a-InGaZnO₄ obtained at a quenching rate of 3 K ps⁻¹, O atom (bonded to 1 In, 1 Ga and 1 Zn; 3.08 Å from the defect) at an O vacancy holding two H (charge 0; as two H on metals; the missing O was bonded to 2 In and 1 Zn; nearest metals In at 2.0 Å, In at 2.1 Å, Zn at 2.2 Å, Ga at 2.9 Å and Zn at 3.3 Å) | HSE06 on r²SCAN geometries (remark: such values missed their lab check; a learned potential made the glass) | oxygen-17 quadrupolar coupling C_Q: -3.36 MHz
amorphous 4:1:1 indium-gallium-zinc oxide, O atom (bonded to 2 In and 2 Zn; 2.63 Å from the defect) at an O vacancy holding two H (charge 0; as two H on metals; the missing O was bonded to 2 In, 1 Ga and 1 Zn; nearest metals Ga at 2.0 Å, In at 2.4 Å, Zn at 2.4 Å, In at 2.5 Å and In at 3.2 Å) | DFT-r2SCAN (remark: such values missed their lab check; a learned potential made the glass) | oxygen-17 quadrupolar coupling C_Q: 3.02 MHz | η (EFG): 0.58
amorphous 2:1:1 indium-gallium-zinc oxide, O atom (bonded to 3 In and 1 Zn at 2.01 to 2.23 Å), quenched sample no. 7, free of defects | HSE06 on r²SCAN geometries (remark: such values missed their lab check; a learned potential made the glass) | oxygen-17 quadrupolar coupling C_Q: -1.79 MHz
amorphous 1:3:2 indium-gallium-zinc oxide, O atom (bonded to 1 Ga and 2 Zn; 2.91 Å from the defect) at an O vacancy (charge +2; the missing O was bonded to 1 In and 3 Ga; nearest metals Ga at 2.2 Å, In at 2.3 Å, Ga at 2.5 Å, Ga at 2.6 Å and Ga at 3.0 Å) | HSE06 on r²SCAN geometries (remark: such values missed their lab check; a learned potential made the glass; the sign means little, as η is near 1) | oxygen-17 quadrupolar coupling C_Q: 4.46 MHz
amorphous In-Ga-Zn oxide (In:Ga:Zn = 10:1:1), O atom (bonded to 3 In and 1 Ga; 3.06 Å from the defect) at an O vacancy (charge 0; the missing O was bonded to 2 In and 1 Ga; nearest metals Ga at 1.8 Å, In at 2.1 Å, In at 2.6 Å, In at 3.1 Å and In at 3.2 Å) | HSE06 on r²SCAN geometries (remark: such values missed their lab check; a learned potential made the glass; it may ionize in a larger cell) | oxygen-17 quadrupolar coupling C_Q: 3.57 MHz
amorphous Ga2O3, O atom (bonded to 3 Ga; 3.75 Å from the defect) at an O vacancy holding two H (charge 0; as two H on metals; the missing O was bonded to 3 Ga; nearest metals Ga at 1.7 Å, Ga at 1.9 Å, Ga at 2.1 Å, Ga at 2.9 Å and Ga at 3.2 Å) | HSE06 on r²SCAN geometries (remark: such values missed their lab check; a learned potential made the glass) | oxygen-17 quadrupolar coupling C_Q: 7.48 MHz
amorphous 2:2:1 indium-gallium-zinc oxide, O atom (bonded to 2 In, 1 Ga and 1 Zn at 1.90 to 2.25 Å), quenched sample no. 1, free of defects | r²SCAN with semicore states (remark: such values missed their lab check; a learned potential made the glass) | oxygen-17 quadrupolar coupling C_Q: -2.52 MHz
a-In₂O₃, O atom (bonded to 4 In at 2.11 to 2.36 Å), quenched sample no. 2, free of defects | LAK on r²SCAN geometries (remark: such values missed their lab check; a learned potential made the glass) | oxygen-17 quadrupolar coupling C_Q: 3.61 MHz
amorphous In-Ga-Zn oxide (In:Ga:Zn = 4:2:3), O atom (bonded to 2 Ga and 1 Zn; 3.81 Å from the defect) at interstitial H (charge -1; as a hydroxyl; nearest metals Ga at 2.2 Å, Zn at 2.2 Å, Ga at 2.5 Å, Zn at 2.6 Å and In at 3.1 Å) | HSE06 on r²SCAN geometries (remark: such values missed their lab check; a learned potential made the glass; metals trap two of the electrons, and in HSE06 such forms are almost never as stable as charge +1; includes a lasting rearrangement of the glass) | oxygen-17 quadrupolar coupling C_Q: 4.83 MHz
amorphous 1:1:2 indium-gallium-zinc oxide, O atom (bonded to 1 In, 1 Ga and 1 Zn; to 1 In, 1 Ga and 2 Zn without the defect; 1.88 Å from the defect) at interstitial H (charge -1; as a hydroxyl; nearest metals In at 2.5 Å, In at 2.6 Å, In at 2.8 Å, Zn at 2.8 Å and Ga at 3.0 Å) | LAK on r²SCAN geometries (remark: such values missed their lab check; a learned potential made the glass; metals trap two of the electrons, and in HSE06 such forms are almost never as stable as charge +1; includes a lasting rearrangement of the glass) | oxygen-17 quadrupolar coupling C_Q: 3.33 MHz
amorphous In-Ga mixed oxide with a molar In-to-Ga ratio of 3:1, O atom (bonded to 2 In and 1 Ga at 1.91 to 2.15 Å), quenched sample no. 1, free of defects | HSE06 on r²SCAN geometries (remark: such values missed their lab check; a learned potential made the glass) | oxygen-17 quadrupolar coupling C_Q: -4.47 MHz